HSE06 predicts that interstitial H in a stack of amorphous HfO2 and amorphous SiO2 between TiN(001) electrodes with 1.7 more O per nm² (10.4 Å from the electrode's outer plane at interface 2 (with the amorphous SiO2) and 0.5 Å from the boundary between the oxides, in the amorphous SiO2, 8.6×10¹³ per cm²) (remark: one site in one model; the charge is unsure) has a formal charge state of the defect at the electrode's E_F of -1 e. r²SCAN gives La on Al's site in a stack of amorphous Al2O3 between TiN(001) electrodes with 5.2 more O per nm² (8.9 Å from the electrode's outer plane at interface 2, in the amorphous Al2O3, at a site bonded to 4 O, 8.6×10¹³ per cm²) (remark: one site in one model; includes another atom's leaving its site) a formal charge state of the defect at the electrode's E_F of 0.00 e, a defect-to-electrode electron transfer (Bader charge analysis) of 0.08, a q_B(La), the net Bader charge of 2.13 e and a shortest interatomic distance from the La atom to a bonded neighbor, O of 2.19 angstrom. HSE06 gives V_O in Mo(110)/a-Al2O3/Mo(110) (amorphous Al2O3 region, 5.7 Å away from the last atomic plane of the electrode at interface 2, bonded to 2×Al, 8.9×10¹³ cm⁻²) (remark: one site in one model) a formal charge state of the defect at the electrode's E_F of 0.00 e, a defect-to-electrode electron transfer (Bader charge analysis) of 0.00 and a shortest cross-vacancy Al-Al distance of 2.74 angstrom. LAK predicts that N-substituted O site in an a-SiO2 stack with Mo(110) electrodes on both sides and 1.8 more O per square nanometre (amorphous SiO2 region, 4.7 Å away from the last atomic plane of the electrode at interface 1, bonded to 2×Si, 8.9×10¹³ cm⁻²) (remark: one site in one model) has a formal charge state of the defect at the electrode's E_F of -1 e, a defect-to-electrode electron transfer (Bader charge analysis) of -0.38 and a q_B(N), the net Bader charge of -2.37 e. LAK predicts that Al substituting for Hf in a TiN(001)/monoclinic HfO2(010)/TiN(001) stack carrying 3.7 extra O atoms per nm² (7-fold O-coordinated site in m-HfO2, 10.8 Å from the electrode's outermost plane at interface 2, 9.4×10¹³ cm⁻²) (remark: one site in one model) has a formal charge state of the defect at the electrode's E_F of -1 e, a defect-to-electrode electron transfer (Bader charge analysis) of -0.48 and a q_B(Al), the net Bader charge of 2.60 e. HSE06 predicts that Al on Si's site in a stack of amorphous SiO2 between Ru(0001) electrodes with 1.1 more O per nm² (10.3 Å from the electrode's outer plane at interface 1, in the amorphous SiO2, at a site bonded to 4 O, 10.5×10¹³ per cm²) (remark: one site in one model; includes a false magnetism of the electrode) has a formal charge state of the defect at the electrode's E_F of -1 e, a defect-to-electrode electron transfer (Bader charge analysis) of -0.55, a shortest interatomic distance from the Al atom to a bonded neighbor, O of 1.7 angstrom and a q_B(Al), the net Bader charge of 2.58 e. r²SCAN gives interstitial O in a heterostructure of monoclinic HfO2(010) between Pt(111) electrodes (9.4×10¹³ defects/cm² in monoclinic HfO2, 9.6 Å from the electrode's outermost atomic layer at interface 2) (remark: one site in one model) a formal charge state of the defect at the electrode's E_F of -2 e, a defect-to-electrode electron transfer (Bader charge analysis) of -0.78, a q_B(O), the net Bader charge of -1.32 e and a shortest interatomic distance from the O atom to a bonded neighbor, Hf of 2.09 angstrom. LAK gives F on O's site in a stack of monoclinic HfO2(001) between TaC(001) electrodes (3-fold Hf-coordinated site in m-HfO2, 8.9 Å from the electrode's outermost plane at interface 1, 7.5×10¹³ cm⁻²) (remark: one site in one model) a formal charge state of the defect at the electrode's E_F of 1 e, a defect-to-electrode electron transfer (Bader charge analysis) of 0.36 and a q_B(F), the net Bader charge of -0.82 e. HSE06 gives La substituting for Zr in a TiN(001)/monoclinic ZrO2(010)/TiN(001) stack carrying 5.5 extra O atoms per nm² (7-fold O-coordinated site in m-ZrO2, 8.5 Å from the electrode's outermost plane at interface 1, 9.2×10¹³ cm⁻²) (remark: one site in one model) a formal charge state of the defect at the electrode's E_F of -1 e, a defect-to-electrode electron transfer (Bader charge analysis) of -0.35, a shortest interatomic distance from the La atom to a bonded neighbor, O of 2.25 angstrom and a q_B(La), the net Bader charge of 2.18 e. HSE06 predicts that an O vacancy in a stack of monoclinic HfO2(010) sandwiched between W(110) electrodes (3-fold Hf-coordinated site in m-HfO2, 9.7 Å from the electrode's outermost plane at interface 1, 9.4×10¹³ cm⁻²) (remark: one site in one model) has a formal charge state of the defect at the electrode's E_F of 1 e, a defect-to-electrode electron transfer (Bader charge analysis) of 0.27 and a shortest cross-vacancy Hf-Hf distance of 3.44 angstrom. LAK gives F-substituted O site in an a-SiO2 stack with W(110) electrodes on both sides and 1.8 more O per square nanometre (amorphous SiO2 region, 9.6 Å away from the last atomic plane of the electrode at interface 1, bonded to 2×Si, 8.8×10¹³ cm⁻²) (remark: one site in one model; the defect moves or rebonds away from this site) a formal charge state of the defect at the electrode's E_F of 0.00 e, a defect-to-electrode electron transfer (Bader charge analysis) of 0.00 and a q_B(F), the net Bader charge of -0.88 e. r²SCAN predicts that the H-on-O substitution in a metal-insulator-metal stack (monoclinic HfO2(010), Mo(110) electrodes, 5.6 added O/nm²) (3-fold Hf-coordinated site in m-HfO2, 9.8 Å from the electrode's outermost plane at interface 1, 9.4×10¹³ cm⁻²) (remark: one site in one model) has a formal charge state of the defect at the electrode's E_F of 1 e, a defect-to-electrode electron transfer (Bader charge analysis) of 0.38, a q_B(H), the net Bader charge of -0.64 e and a shortest interatomic distance from the H atom to a bonded neighbor, Hf of 2.11 angstrom. r²SCAN predicts that oxygen vacancy in TaN(001)/a-HfO2/TaN(001) stack with oxygen content raised by 4.8 atoms per nm² (amorphous HfO2 region, 6.1 Å away from the last atomic plane of the electrode at interface 2, bonded to 3×Hf, 8.0×10¹³ cm⁻²) (remark: one site in one model) has a formal charge state of the defect at the electrode's E_F of 2 e, a defect-to-electrode electron transfer (Bader charge analysis) of 0.98 and a shortest cross-vacancy Hf-Hf distance of 3.37 angstrom. r²SCAN predicts that oxygen vacancy in TaN(001)/a-Al2O3/TaN(001) stack with oxygen content raised by 4.8 atoms per nm² (amorphous Al2O3 region, 7.8 Å away from the last atomic plane of the electrode at interface 1, bonded to 3×Al, 8.0×10¹³ cm⁻²) (remark: one site in one model) has a formal charge state of the defect at the electrode's E_F of 2 e, a defect-to-electrode electron transfer (Bader charge analysis) of 0.85 and a shortest cross-vacancy Al-Al distance of 3.34 angstrom. r²SCAN predicts that F on O's site in a stack of monoclinic HfO2(001) between Ti3AlC(001) electrodes (3-fold Hf-coordinated site in m-HfO2, 8.6 Å from the electrode's outermost plane at interface 1, 7.5×10¹³ cm⁻²) (remark: one site in one model) has a formal charge state of the defect at the electrode's E_F of 1 e, a defect-to-electrode electron transfer (Bader charge analysis) of 0.11, a q_B(F), the net Bader charge of -0.81 e and a shortest interatomic distance from the F atom to a bonded neighbor, Hf of 2.18 angstrom. HSE06 predicts that an O vacancy in a stack of amorphous SiO2 between TaN(001) electrodes with 4.0 more O per nm² (7.6 Å from the electrode's outer plane at interface 1, in the amorphous SiO2, at a site bonded to 2 Si, 8.0×10¹³ per cm²) (remark: one site in one model) has a formal charge state of the defect at the electrode's E_F of 0.00 e, a defect-to-electrode electron transfer (Bader charge analysis) of 0.01 and a shortest cross-vacancy Si-Si distance of 2.56 angstrom. r²SCAN gives an O vacancy in a stack of orthorhombic Hf0.5Zr0.5O2 between W(001) electrodes with 6.0 more O per nm² (in Hf0.5Zr0.5O2 (orthorhombic), d = 7.1 Å from the outer electrode plane at interface 1, bonded neighbors 1 Hf + 2 Zr, 7.5x10^13 cm^-2) (remark: one site in one model; only metastable here) a formal charge state of the defect at the electrode's E_F of 1 e, a defect-to-electrode electron transfer (Bader charge analysis) of 0.38 and a shortest interatomic distance across the vacancy (Hf–Zr) of 3.60 angstrom. r²SCAN predicts that a vacant O site in a metal–insulator–metal structure of orthorhombic Hf0.5Zr0.5O2 and (111)-oriented TiN electrodes with 5.6 extra O atoms per square nanometer (in Hf0.5Zr0.5O2 (orthorhombic), d = 6.7 Å from the outer electrode plane at interface 2, bonded neighbors 2 Hf + 2 Zr, 6.3x10^13 cm^-2) (remark: one site in one model; the oxide holds a little charge at the Fermi level) has a formal charge state of the defect at the electrode's E_F of 0.00 e.